- PbSe$_{2}$ (I4/mcm), -1.5% uniaxial strain along [100]: PET-OMAD-S (machine-learned potential) wavenumber of the lowest-lying optical phonon at the Brillouin zone centre (negative if imaginary) -55.04 cm^-1
- ordered In$_{0.75}$Al$_{0.25}$As (R3m), on the lattice of In3AlP4: HISS theoretical electronic band gap 1.90 eV
- Nb$_{2}$CdO$_{6}$ (C2/m): RS-DDH theoretical electronic band gap 5.46 eV
- GeAs2 (Pa-3), on the lattice of SiAs2: PBEsol D(E) averaged from about 0.4 eV below to about 0.4 eV above E$_{F}$ 0.279 states/eV per atom